crystal, space group, method, highest zone-centre vibration of the computed cell [cm⁻¹]
hexagonal NaLiO2, P-6m2, DFT (r2SCAN), 739.0